Computed values

| Crystal | Symmetry | System | Functional | Remark | Result | experiment |
|---|---|---|---|---|---|---|
| Hf2ZrS6 | C2/m | sheet, 1 layer | DFT (LDA) | - | EA 5.54 eV | - |
| LaRu3B2 | P6/mmm | Cl substituting for B, 1 in 12 | DFT-PBE | - | density of states within about 0.4 eV of the Fermi energy 0.682 states/eV per atom | - |
| Ce2LaO3 | No. 164 | neutral cerium vacancy, 24-atom simulation cell | r²SCAN+D3(BJ)-ATM | - | density of states within about 0.4 eV of the Fermi energy 0.681 states/eV per atom; spin polarization near E_F 38.37 %; net spin magnetic moment per cell 6.659 μ_B; largest local spin magnetic moment μ_spin 0.820 μ_B | - |
| ScInGa2Al4O12 | P1 | - | MACE-MPA-0 (machine-learned potential) | - | S-wave velocity of the polycrystalline material 4.042 km s⁻¹; Debye temperature from elastic constants 602.0 K | - |
| ordered W0.6Mo0.4(010) | No. 69 | t_film = 8.9 Å | vdW-DF2 | - | density of states within about 0.2 eV of the Fermi energy 0.867 states/eV per atom | - |
| Y2ScInN4 | No. 139 | - | HSE03 | - | calculated maximum gap around the Fermi energy 1.213 eV; calculated E_LUMO − E_HOMO 1.213 eV | - |
| AuSn2 | No. 225 | - | r²SCAN+rVV10 | - | density of states within about 0.4 eV of the Fermi energy 0.460 states/eV per atom | - |
| ordered Hf0.75Zr0.25O2 | No. 115 | tantalum-for-hafnium substitution (site 1 of 2), Ta doping level: 8.33% | DFT-r2SCAN | - | cell length a 3.573 Å; lattice constant c 10.36 Å; mean dopant–neighbour distance over the 4 closest atoms 2.007 Å; volume change per atom -0.066 % | - |
| AuPdSn2 | - | slab model of the (11-20) surface, approx. thickness 8 Å, In instead of the outermost Sn | DFT-r2SCAN | - | work function Φ 4.23 eV | - |
| SrAlGe(11-20) | No. 187 | t_film = 10.8 Å | DFT (LDA) | - | density of states within about 0.2 eV of the Fermi energy 0.429 states/eV per atom | - |
| MnVFe2Co2Si2 | No. 115 | - | PET-OMat-S (machine-learned potential) | - | mixing energy relative to VFeCoSi and MnFeCoSi in the F-43m structure -5.965 meV atom⁻¹ | - |
| fcc Co(111) | - | t_film = 10.2 Å | DFT-PBE | - | surface energy per unit area 2.14 J/m2 | Co (Fm-3m): mean surface energy 2.282 J/m² (high temperature, near melting point) |
| GeSb2Te4 | No. 160 | nanosheet, 2 layers thick | rVV10 | - | energy of cleavage 0.52 J/m2 | - |
| ReNCl4 | No. 79 | tungsten-for-rhenium substitution, site fraction 1/4 | rev-vdW-DF2 | - | substitution energy E_sub -0.33 eV | - |
| BeGa2Ti3 | No. 164 | - | DFT-r2SCAN | - | calculated E_gap 0.00 eV | - |
| CsRb5Au2Ge8 | No. 25 | - | MACE-MPA-0 (machine-learned potential) | - | isotropic shear modulus μ (Hill approximation) 8.85 GPa; VRH Young's modulus 22.77 GPa; highest zone-center phonon frequency of the computed cell 233.8 cm-1; mixing energy relative to Rb3AuGe4 and Cs3AuGe4 in the Pmmn structure 3.362 meV atom⁻¹; ν_H 0.286; v_L (polycrystal) 2.531 km s⁻¹ | - |
| Mg2H2O3 | No. 164 | neutral hydrogen vacancy, 28-atom simulation cell | DFT-r2SCAN | - | net spin magnetic moment per cell 1 μ_B; largest local spin magnetic moment μ_spin 0.628 μ_B | - |
| CaBe2Ge2-type LaNi2As2(100) | - | t_film = 6.3 Å | DFT-PBE | - | work function Φ 3.76 eV | - |
| Ta2VCN2 | No. 156 | - | AM05 | - | density of states within about 0.4 eV of the Fermi energy 0.459 states/eV per atom | - |
| Ti3CN2 | I4/mmm | (001) surface, 12.7 Å film | DFT-r2SCAN | - | mean distance to the closest neighbouring atom 2.093 Å; slab thickness between the outermost nuclei 10.79 Å; smallest interatomic separation 2.020 Å | - |
| MgYAg | No. 157 | strontium-for-yttrium substitution, site fraction 1/9 | vdW-DF2 | doubtful: it includes the strain energy of another functional's geometry | substitution energy E_sub 0.02 eV | - |
| Tl4InGa3Se8 | No. 111 | - | PET-OMAD-S (machine-learned potential) | - | K_0 30 GPa | - |
| Bi2Se3 | - | Sb substituting for Se (3-fold site) in a sheet, 16.7% Sb | PBE+D4 | doubtful | work function Φ 5.13 eV | - |
| GaAl2P3 | - | slab model of the (010) surface, ~12 Å thick ({110} of the parent cubic lattice) | PBE+D3 | - | ionisation energy 5.57 eV | - |
| AgAu | No. 123 | - | DFT-r2SCAN | - | v_L (polycrystal) 3.390 km s⁻¹; S-wave velocity of the polycrystalline material 1.413 km s⁻¹; Debye temperature from elastic constants 183.8 K | - |
| Ga4SnO8 | C2/m | Pb substituting for Ga (4-fold site), 1 in 8 | optB88-vdW | - | substitution energy E_sub 3.76 eV | - |
| diamond cubic Si(111) | - | H-capped slab of thickness 6.3 Å | DFT (LDA) | - | surface energy referenced to the bulk and molecular H2 0.050 J/m2 | - |
| ordered Hf0.2Zr0.8Se2 | No. 166 | - | r²SCAN+SOC | doubtful | density of states within about 0.4 eV of the Fermi energy 0.265 states/eV per atom | - |
| TaSiAs | P4/nmm | neutral O interstitial, 24-atom cell, from the pure elements | DFT-PBEsol | - | defect formation energy -0.18 eV | - |
| HfZrO4 | P21/m | (010) surface, 3.6 Å film | DFT-PBE | - | calculated direct band gap 3.681 eV | - |
| ScZnSi | No. 187 | arsenic-for-silicon substitution, site fraction 1/12 | rev-vdW-DF2 | - | density of states within about 0.4 eV of the Fermi energy 0.483 states/eV per atom | - |
| VN | No. 194 | oxygen-for-nitrogen substitution, O doping level: 25% | DFT-PBE | - | density of states within about 0.4 eV of the Fermi energy 0.560 states/eV per atom | - |